{"compound": "beta-Ga2O3", "space_group": "C2/m", "system": "Cl on O's site next to N on O's site", "method": "HSE06 hybrid DFT", "remark": "Cl_O–N_O(+4) may not be converged", "binding energy Eb (Cl_O^{•} + N_O^{•••} → (Cl_O-N_O)^{••••}, isolated defects minus complex) [eV]": -1.58}